Within PBEsol, α-PbF2 is found to have a formation energy of -2.35 eV/atom. When it is measured, the formation enthalpy is -664 kJ/mol (orthorhombic).
tetragonal ordered CuIn0.5Al0.5S2 (I-42m) (-3% uniaxial strain along [001]) was studied in HISS, where its volume per atom equals 19.6 Å³ per atom.
Within HSE06, rutile NbO2 is found to have a N(E) within ~0.2 eV of EF of 0.280 states/eV per atom.
Within AFQMC, hexagonal LiAuC2 (P-6m2) is found to have a cohesion energy of 4.876 eV/atom.
Within PBEsol, Fe2CoMn3 (P2/m) (remark: not the ground state; doubtful) is found to have a formation energy of 0.00 eV/atom.
Within MS2, cubic MgF2 (Pa-3) (at 2 GPa) is found to have a theoretical minimum direct band gap of 7.705 eV. When MgF2 (P42/mnm) at ambient pressure is measured, the band gap is 12.0 eV.
cubic Mg2C (Fm-3m) was studied in BLYP, where its theoretical energy band gap equals 1.06 eV.
Within EAM (force field), tetragonal Ta2W2Mo (I4mm) (+3% uniaxial strain along [100], other dimensions held) is found to have a minimum optical phonon frequency ω_min at the Γ point (imaginary modes negative) of 88.23 cm-1.
orthorhombic SrCdCu4O6 (Pmm2) (+2.4% biaxial strain in the (001) plane) was studied in PBEsol+DMFT, where its largest long-lived d-shell local moment in the paramagnetic state equals 0.824 μ_B and its largest unscreened (instantaneous) d-shell local moment equals 0.933 μ_B.
Within PBEsol, hexagonal CaScS2 (P6_3/mmc) is found to have a bulk resistivity at room temperature of 27.2 μΩ cm.
Ga3PAsSb (Cm) was studied in PET-OMAD-S (machine-learned potential), where its shear modulus (VRH average) equals 37.57 GPa, its polycrystalline Young's modulus (Hill) equals 93.62 GPa, its isotropic Poisson ratio (VRH) equals 0.246, its Vickers hardness (empirical model) equals 5.673 GPa, its longitudinal wave speed cL in a polycrystal equals 4.654 km/s and its polycrystalline shear wave velocity equals 2.701 km/s.
tetragonal ZrCl4 (I-42m) (at 4 GPa) was studied in GLLB-SC, where its theoretical energy band gap equals 6.52 eV.
Within rVV10, monoclinic Mo3S2SeTe3 (Cm) is found to have a formation energy of -0.49 eV/atom.
Within LDA, trigonal ordered Mg0.25Cd0.75S (P3m1) (+1.5% uniaxial strain along [0001]) is found to have an energy relative to the unstrained structure of 1.036 meV per atom and an axial stress under uniaxial loading (tensile positive) of 1.032 GPa.
monoclinic MgBeCd4Se2Te4 (C2) (-1% uniaxial strain along [010]) was studied in r2SCAN, where its length of lattice vector a equals 6.271 angstrom, its cell length b equals 18.39 angstrom, its cell parameter along the c axis equals 6.280 angstrom, its volumetric mass density equals 5.280 g cm⁻³, its average nearest-neighbor distance equals 2.595 angstrom and its shortest bond length from Cd to its first coordination sphere equals 2.678 angstrom.
Within rVV10, ZrSnSe2Te2 (C2/m) is found to have a volume per atom of 29.1 Å³ per atom.
InAlP2 (P-4m2) (+0.5% biaxial strain in the (110) plane) was studied in r2SCAN, where its length of lattice vector a equals 4.013 angstrom, its cell parameter along the c axis equals 5.718 angstrom, its volumetric mass density equals 3.674 g cm⁻³, its average nearest-neighbor distance equals 2.429 angstrom, its shortest bond length from Al to its first coordination sphere equals 2.391 angstrom and its longest center-to-vertex distance in the Al coordination polyhedron equals 2.391 angstrom.
Within TM, SnBiO2Br (I4mm) (remark: doubtful: it includes the strain energy of another functional's geometry) is found to have a formation energy of -1.39 eV/atom.
hexagonal Sr2AgGa3 (P-6m2) was studied in PBEsol, where its bulk modulus equals 40 GPa.
Ta2AgPd3 (Pm) was studied in PBEsol, where its mean bond length at the Pd site for 10-fold coordination equals 2.785 angstrom and its mean bond length at the Ag site for 10-fold coordination equals 2.793 angstrom.
monoclinic BaCa2I5Br (Cm) was studied in r2SCAN+D4 (remark: doubtful), where its hole effective mass mh* harmonically averaged over directions equals 1.525 m0.
Within r2SCAN, triclinic ScSbS2 (P1) is found to have a theoretical minimum direct band gap of 1.374 eV.
Within r2SCAN+D3(BJ), tetragonal Ta2Se (P4/nmm) (remark: without LO-TO splitting) is found to have a highest optical phonon frequency at Γ of 219 cm-1.
Within r2SCAN-L, CaZnW2O8 (I-4) is found to have a formation energy of -2.35 eV/atom.
Within SOGGA, CuNiGe3O8 (Cm) is found to have a formation energy of -1.34 eV/atom.
Within PBEsol, tetragonal Ni6AlAs (P4/mmm) is found to have a single-crystal elastic constant C33 of 298.5 GPa, a single-crystal elastic constant C44 of 118.9 GPa, an isotropic Poisson ratio (VRH) of 0.306, a longitudinal wave speed cL in a polycrystal of 6.250 km/s, a polycrystalline shear wave velocity of 3.307 km/s and a θD from the mean sound velocity of 495.6 K.
orthorhombic TiAuZnGa (Pmmm) was studied in r2SCAN, where its minimum optical phonon frequency ω_min at the Γ point (imaginary modes negative) equals 91.29 cm-1.
wurtzite ZnSe (P63mc) (+0.5% uniaxial strain along [11-20]) was studied in PBE0, where its theoretical minimum direct band gap equals 3.079 eV. In the lab, unstrained ZnSe (wurtzite, P63mc) shows a band gap of 2.83 eV (300 K, direct).
Within WC, orthorhombic CoCuPt8 (Cmmm) is found to have a N(E) within ~0.4 eV of EF of 1.432 states/eV per atom, a spin polarization near the Fermi level of -16.32 % and a largest single-site spin moment (m_max) of 1.948 μ_B.
Within PET-OMAD-S (machine-learned potential), CaScPt2Al (I-4m2) is found to have a single-crystal elastic constant C44 of 23.99 GPa, an isotropic Poisson ratio (VRH) of 0.384, a longitudinal wave speed cL in a polycrystal of 3.994 km/s, a polycrystalline shear wave velocity of 1.734 km/s and a θD from the mean sound velocity of 214.9 K.
Ag2ZrCl6 (R-3) (-2% biaxial strain in the (0001) plane) was studied in rVV10 (remark: without LO-TO splitting), where its highest optical phonon frequency at Γ equals 315 cm-1.
Co2Ge (Fm-3m) was studied in PET-OMat-S (machine-learned potential), where its highest Gamma-point phonon wavenumber of the calculated cell equals 297.1 cm-1.